Computed values

Formula  Space group  Method  Remark  Atomic volume [Å³/atom]
Au4Ag3Al  P4/mmm  EAM (force field)  doubtful: it relaxed to a cell whose proportions differ from the given one's by over 8%  16.8